Calculated properties

Formula, Symmetry, Method, Remark, Result
Eu3Sb4S9, Pnma, RPBE, it relaxed far from the starting structure, spin moment of Eu 6.77 μB
EuF2, Fm-3m, revPBE+D3, -, spin moment of Eu 6.77 μB
Eu2O2(SO4), C2/c, B3LYP, -, spin moment of Eu 5.89 μB; spin moment of O 0.05 μB